Calculated properties

- a shorted capacitor of wurtzite Al0.67Sc0.33N (0001) on Al(111) and under Ru(0001), 8 cation planes thick, ordered alloy with zigzag chains of the rarer cation, fcc Al and hcp Ru strained to fit the film, abrupt single-domain model, at the top electrode: PBEsol with a finer k-mesh on r2SCAN+rVV10 geometries (remark: the same calculation in r2SCAN+rVV10 missed its lab check; an electrode reconstructed; includes any change in the interface's bonding) change in the interfacial barrier EC − EF on ferroelectric switching (P away from minus toward the electrode) -0.47 eV
- a shorted capacitor of polar (Pca21) HfO2 (001) between Ti-ended TiN(111) electrodes, 8 cation planes thick, rock-salt TiN strained to fit the film, abrupt single-domain model, polarization counted from cubic fluorite, with 1/2 F added for each outermost cation at its top interface, at the top electrode: PBEsol with a finer k-mesh on r2SCAN+rVV10 geometries (remark: the same calculation in r2SCAN+rVV10 missed its lab check; includes any change in the interface's bonding) change in the interfacial barrier EC − EF on ferroelectric switching (P away from minus toward the electrode) 0.47 eV
- wurtzite AlN(0001) capacitor with short-circuited Al(111) electrodes, 12 cation planes thick, fcc Al strained to fit the film, abrupt single-domain model: RPBE on r2SCAN+rVV10 geometries (remark: the same calculation in r2SCAN+rVV10 missed its lab check; an electrode reconstructed; includes any change in the interface's bonding) change in the interfacial barrier EC − EF on ferroelectric switching (P away from minus toward the electrode) -0.10 eV
- polar orthorhombic Hf₀.₅Zr₀.₅O₂(001) thin film (space group Pca2_1) with tungsten (001) top and bottom electrodes shorted together, 8 cation planes thick, ordered alloy, bcc W strained to fit the film, abrupt single-domain model, polarization counted from cubic fluorite: PBEsol on r2SCAN+rVV10 geometries (remark: the same calculation in r2SCAN+rVV10 missed its lab check; the electrode is strained by up to 5.2%; includes any change in the interface's bonding) change in the interfacial barrier EC − EF on ferroelectric switching (P away from minus toward the electrode) -0.29 eV
- ferroelectric Pca2_1 Hf₀.₅Zr₀.₅O₂(001) film sandwiched between Mo(110) electrodes under short-circuit conditions, 8 cation planes thick, ordered alloy, bcc Mo strained to fit the film, abrupt single-domain model, polarization counted from cubic fluorite, with Nb in place of the metal of the electrode's first plane at its top interface, at the top electrode: PBEsol with a finer k-mesh on r2SCAN+rVV10 geometries (remark: the same calculation in r2SCAN+rVV10 missed its lab check; includes any change in the interface's bonding) change in the interfacial barrier EC − EF on ferroelectric switching (P away from minus toward the electrode) -0.16 eV
- wurtzite Al₀.₈₆Sc₀.₁₄N(0001) slab between two MoSi₂(110) contacts held at equal potential, 8 cation planes thick, ordered alloy with zigzag chains of the rarer cation, tetragonal MoSi2 strained to fit the film, abrupt single-domain model: RPBE on r2SCAN+rVV10 geometries (remark: the same calculation in r2SCAN+rVV10 missed its lab check; the electrode is strained by up to 7.5%; an electrode reconstructed; includes any change in the interface's bonding) change in the interfacial barrier EC − EF on ferroelectric switching (P away from minus toward the electrode) -0.25 eV
- wurtzite Al₀.₆₇Sc₀.₃₃N(0001) capacitor with short-circuited Mo(110) electrodes, 8 cation planes thick, ordered alloy with zigzag chains of the rarer cation, bcc Mo strained to fit the film, single domain, with Si in place of all the outermost cations at its top interface, at the bottom electrode: LDA on r2SCAN+rVV10 geometries (remark: the same calculation in r2SCAN+rVV10 missed its lab check; an interface reacted; includes any change in the interface's bonding) change in the interfacial barrier EC − EF on ferroelectric switching (P away from minus toward the electrode) -0.27 eV
- a shorted capacitor of polar (Pca21) ZrO2 (111) between Ru(0001) electrodes, 6 cation planes thick, hcp Ru strained to fit the film, abrupt single-domain model, polarization counted from cubic fluorite, with 1 O added for each outermost cation at its top interface, at the bottom electrode: RPBE on r2SCAN+rVV10 geometries (remark: the same calculation in r2SCAN+rVV10 missed its lab check; includes any change in the interface's bonding) change in the interfacial barrier EC − EF on ferroelectric switching (P away from minus toward the electrode) -0.27 eV
- a shorted capacitor of wurtzite Al0.86Sc0.14N (0001) between W-ended WN(0001) electrodes, 8 cation planes thick, ordered alloy with zigzag chains of the rarer cation, NiAs-type WN strained to fit the film, abrupt single-domain model: LDA on r2SCAN+rVV10 geometries (remark: the same calculation in r2SCAN+rVV10 missed its lab check; includes any change in the interface's bonding) change in the interfacial barrier EC − EF on ferroelectric switching (P away from minus toward the electrode) -0.69 eV
- wurtzite GaN (0001) film sandwiched between short-circuited MoO₂-terminated SrMoO₃(001) electrodes, 8 cation planes thick, cubic perovskite SrMoO3 strained to fit the film, abrupt single-domain model: r2SCAN+rVV10 (remark: this method missed its lab check; a band edge is near the Fermi level in r2SCAN+rVV10, so carriers may spill into the film; includes any change in the interface's bonding) change in the interfacial barrier EC − EF on ferroelectric switching (P away from minus toward the electrode) 1.20 eV, λ_eff 0.042 Å